Simulation summary

Task: estimate the r2SCAN+rVV10 result for the reaction Si-H* + HfCp2Cl2 → Si-Hf(C5H5)Cl2* + CpH (HfCp2Cl2 = dichlorobis(cyclopentadienyl)hafnium) on silicon (100) surface, 2×1 dimer reconstruction, with one hydrogen atom on each dimer atom (slab cell with a surface area of 1.18 nm²) (remark: this method missed its lab check on barriers).
Answer: activation barrier (from the adsorbed state) 2.17 eV and transition-state energy (relative to the separated reactants) 1.62 eV

Q: What does optB88-vdW//r2SCAN+rVV10 give for the reaction Mo(C6H6)2 → Mo(C6H6)* + C6H6 at a full inhibitor layer of acetic acid (bound by AcOH + NH2* → C2H3O2* + NH3; 4.3 per nm²) on a-Si₃N₄ with 4.3 NH₂/nm² and 4.3 NH/nm² (slab cell with a surface area of 1.16 nm²) (remark: not checked against measurements; from a constrained structure, not a true saddle; its edge-sharing tetrahedra may be unusually reactive; one patch of a glass that a learned potential made; the slab has a lower form; the true top may be higher)?
A: The activation barrier (from the adsorbed state) is 1.31 eV.

Task: estimate the rev-vdW-DF2//r2SCAN+rVV10 result for the etch step H(g) → H (on its neighbour O), with none of the surface's bonds parted (the first reaction of H• near the Si-O back bond of (*O)2(*S)SiF; S in place of one of the site's O neighbours) on α-cristobalite SiO2(101) with 4.9 single silanols per nm² (1.63 nm² cell) (remark: r2SCAN+rVV10 missed its lab check on barriers; another bond may react more easily; semilocal DFT tends to lower or remove radicals' barriers).
Answer: activation barrier (from the adsorbed state) 1.20 eV, transition-state energy (relative to the separated reactants) 1.12 eV, reverse barrier 0.60 eV and overall barrier (largest rise from any state to a later one) 1.20 eV

Task: estimate the r2SCAN+rVV10 result for the etch step SF6(g) → 2 F (each on 1 Si) + SF4 (on 1 Ni), where the SF4 is held only through its F, with no bond from its S to the surface (SF6 breaking its S-F bond) on clean (010) surface of orthorhombic NiSi (Pnma setting with b < a and b < c) (A = 1.13 nm² per surface cell) (remark: not checked against measurements; a structure isn't fully relaxed; the surface is metastable, as it has a lower form).
Answer: activation barrier (from the adsorbed state) 0.39 eV, transition-state energy (relative to the separated reactants) 0.13 eV, reverse barrier 5.24 eV and overall barrier (largest rise from any state to a later one) 0.39 eV